Q: What does r2SCAN+D3(BJ) give for AsSe2S3F (space group P1)?
A: The volume is 24.6 Å³ per atom.